Computed values

## NbTaCN (P3m1, no. 156), -1.2% uniaxial strain along [0001]
SCAN results
average DOS within approximately ±0.2 eV of the Fermi level: 0.475 states/eV per atom
average electron speed at the Fermi level: 4.007 10⁵ m/s

## Hf₂FeKO₆ (Pmmm, no. 47)
DFT (PBE) results
average DOS within approximately ±0.2 eV of the Fermi level: 0.243 states/eV per atom
spin polarisation of the electronic states near the Fermi level: -54.34 %
largest local magnetic moment (spin contribution): 3.289 Bohr magnetons